Computed values

When a Ga dangling bond with N_3 back-bonding and an added H, near the Si₃N₄/GaN interface on the polar faces (0.6 Å into the GaN from interface 1, the Ga face, (0001), of GaN against Si3N4) is calculated with HSE06 (remark: one site in one model; a lower structure may be missing; not checked against measurements), the dissociation energy to interstitial H 4.9 Å inside the GaN, Fermi level at the middle of the GaN band gap is 0.26 eV.